Computed values

crystal, space group, case, method, strain energy E_s [meV atom⁻¹], mean in-plane normal stress in the tension-positive convention [GPa]
beta-GaAlO3, C2/m, +3.6% biaxial strain in the (010) plane, MACE-MPA-0+D3(BJ) (machine-learned potential), 28.21, 11.75